{"formula": "CH₃OH(ads) → CH₃(ads) + OH(ads) on Cp-precovered Ru(0001) (1.9 (Cp) per nm²)", "case": "cell cross-section 1.59 nm^2", "xc": "harmonic transition-state theory on RPBE//rev-vdW-DF2", "remark": "the reactant is unbound in this method, so this means little", "log10 of the forward rate constant in s⁻¹ (200 °C)": -3.2, "log10 of the forward rate constant in s⁻¹ (300 °C)": -0.3, "log10 of the forward rate constant in s⁻¹ (400 °C)": 1.8}
{"formula": "amorphous GaZnO_x (Ga/Zn = 1/2)", "case": "O atom (bonded to 1 Ga and 2 Zn; 2.47 Å from the defect) at interstitial H (charge -1; as H on metal; nearest metals Zn at 1.6 Å, Zn at 1.7 Å, Zn at 2.0 Å, Zn at 2.7 Å and Zn at 3.4 Å)", "xc": "HSE06 on r²SCAN geometries", "remark": "such values missed their lab check; a learned potential made the glass; usually not the lowest form at this charge", "quadrupole coupling C_Q of ¹⁷O [MHz]": 5.00}
{"formula": "OH-terminated α-Al₂O₃(0001) with a bridging-OH coverage of 15.3 per nm²", "case": "reaction O-H* + NiCp2 → O-Ni(C5H5)* + CpH (first ligand exchange), periodic surface cell, 1.37 nm²", "xc": "ωB97M-V//r²SCAN+rVV10", "remark": "r2SCAN+rVV10 missed its lab check on barriers", "activation barrier (from the adsorbed state) [eV]": 1.92, "transition-state energy (relative to the separated reactants) [eV]": 1.10, "reverse barrier (from an intermediate) [eV]": 1.21, "overall barrier (largest rise from any state to a later one, desorption included) [eV]": 1.92}
{"formula": "4H-silicon carbide", "case": "defect pair of a vanadium substitutional on silicon and a fluorine substitutional on carbon, 4H polytype, charge -1, spin 3/2, on the hexagonal site of Si and the quasi-cubic site of C, about Cs symmetry, nucleus: Si with 4 C at 1.84 to 1.91 Å, 3.08 Å from the atom with the most spin, mean of 2 alike", "xc": "PBEsol on HSE06 geometries", "remark": "the isotropic part lacks core polarization", "isotropic ²⁹Si hyperfine coupling a [MHz]": -15.8, "axial ²⁹Si hyperfine coupling b (A∥ = a + 2b) [MHz]": -0.36}